{"formula": "diamond cubic Si", "sg": "Fd-3m", "case": "Au on Si's site next to S on Si's site, charge 0, spin 1/2, about Cs symmetry", "xc": "DD-PBE0 on HSE06 geometries", "net unpaired spin on all gold atoms combined [electrons]": 0.19, "net unpaired spin on all sulfur atoms combined [electrons]": 0.01, "net unpaired spin on all silicon atoms combined [electrons]": 0.80}
{"formula": "4H-SiC", "case": "point defect Au_i, 4H phase, S = 1/2 center with net charge 0 e, local symmetry close to C1", "xc": "PBEsol on HSE06 geometries", "remark": "this charge is never the stable one", "net unpaired spin on all gold atoms combined [electrons]": 0.01, "net unpaired spin on all carbon atoms combined [electrons]": 0.40, "net unpaired spin on all silicon atoms combined [electrons]": 0.59}